First-principles data

Within HSE, P on Al's site in wurtzite AlN (space group P63mc) (charge -3, spin 1/2, about C1 symmetry, nucleus: Al with 4 N at 1.86 to 1.96 Å and 1 P at 2.43 Å, 2.43 Å from the atom with the most spin) (remark: this charge is never the stable one) is found to have a ²⁷Al C_Q of -5.62 MHz, a η of 0.35, a site spin magnetisation (Voronoi-cell integration) of 0.080 electrons, a s-projected spin magnetization within the atom's PAW sphere of 0.004 electrons, a p contribution to the site's PAW-sphere spin magnetisation of 0.018 electrons and a N_d↑ − N_d↓ in the atom's PAW sphere of 0.014 electrons.